Calculated properties

Task: estimate the PBEsol result for HfSe$_{2}$ (P2$_{1}$/c).
Answer: ΔE$_{f}$ -1.21 eV/atom

Task: estimate the r²SCAN result for LaSi (Pnma) (constrained to the ZrSi lattice).
Answer: density of states within about 0.2 eV of the Fermi energy 0.670 states/eV per atom

Q: What does HSE06 give for AsCdP$_{3}$Sn$_{2}$Zn (P1)?
A: The wavenumber of the lowest-lying optical phonon at the Brillouin zone centre (negative if imaginary) is 67.63 cm⁻¹.

Q: What does r²SCAN give for AuBa$_{2}$ClO$_{2}$ (R$\bar{3}$m) (+1% isotropic strain within the (11$\bar{2}$0) plane)?
A: The E(ε) − E(0) is 1.020 meV/atom and the average in-plane stress (tensile positive) is 0.624 GPa.

Q: What does PET-OMat-S (machine-learned potential) give for CuIr$_{7}$ (Fm$\bar{3}$m)?
A: The ΔE$_{f}$ is 0.08 eV/atom.

Task: estimate the LDA result for Mg2CdO3 (P-3m1).
Answer: theoretical smallest valence-to-conduction band gap at the same k-point 2.361 eV

Task: estimate the PBEsol result for CGa$_{4}$N$_{2}$O (I$\bar{4}$2m).
Answer: volume 11.8 Å3/atom

Q: What does PBEsol give for AlCLi (F$\bar{4}$3m) (remark: without LO-TO splitting)?
A: The highest Γ-point phonon frequency is 594 cm⁻¹.